Calculated properties

[r²SCAN] natisite-type Na2TiGeO5, Ga_{Ge} center, sublattice concentration 1/4: M_tot per cell = 1 Bohr magnetons, highest spin moment of any atom = 0.112 Bohr magnetons